GGA-PBE run on CaCdSSe (No. 25) (remark: without LO-TO splitting) finished: highest phonon wavenumber at q = 0 (without LO–TO splitting) = 273 cm^-1